{"formula": "Sr2CN2H2", "sg": "#164", "xc": "PET-MAD-S 1.6 (machine-learned potential)", "elastic constant C44 [GPa]": 10.52, "Poisson's ratio (Hill average)": 0.323, "longitudinal speed of sound in a polycrystal [km/s]": 4.894, "transverse speed of sound in a polycrystal [km/s]": 2.502, "elastic Debye temperature [K]": 325.5}
{"formula": "intermetallic Nb2Mn3Mo", "sg": "#166", "xc": "PBEsol", "volume [Å³ per atom]": 13.9}
{"formula": "Sr2Ir4InGe3", "sg": "P-4m2", "case": "on the lattice of Ca2Ir4InGe3", "xc": "r²SCAN", "mean distance to the nearest neighbour [Å]": 2.639, "mean distance from the Sr site to its 16 nearest neighbours [Å]": 3.298}
{"formula": "magnesium scandium niobium oxide (Mg2ScNbO6)", "sg": "#225", "xc": "LAK", "volume [Å³ per atom]": 13.0}
{"formula": "Hf2Pt2Co2ZnGa", "sg": "P-4m2", "case": "+2.25% uniaxial strain along [110], other dimensions held", "xc": "PBEsol", "remark": "doubtful", "energy relative to the unstrained cell [meV/atom]": 3.446}
{"formula": "FeAu2In2", "sg": "P-3m1", "xc": "r²SCAN", "density of states within about 0.2 eV of the Fermi level [states/eV per atom]": 0.370, "spin polarisation near the Fermi level [%]": -37.03, "largest spin moment on one atom [μB]": 3.169}
{"formula": "cesium neptunium chloride (Cs2NpCl6)", "sg": "#225", "xc": "r²SCAN", "remark": "doubtful", "mean electron effective mass [electron masses]": 4.07}
{"formula": "WRu5Al4", "sg": "P4/mmm", "xc": "PBEsol", "bulk modulus [GPa]": 235}
{"formula": "silver selenide (Ag2Se3)", "sg": "#166", "xc": "rVV10", "density of states within about 0.2 eV of the Fermi level [states/eV per atom]": 0.545}
{"formula": "Cl1 H3 Sn1", "sg": "#36", "xc": "HSE06+D3", "calculated smallest direct gap [eV]": 5.905, "hole mass (harmonic mean over directions) [m_e]": 1.654}
{"formula": "Cu3IrGa8", "sg": "Pm-3m", "xc": "PBEsol", "remark": "doubtful", "density of states within about 0.4 eV of the Fermi level [states/eV per atom]": 0.379}
{"formula": "SnC2N2Se2", "sg": "P-1", "case": "on the lattice of SnC2N2S2", "xc": "LDA", "calculated smallest direct gap [eV]": 2.054}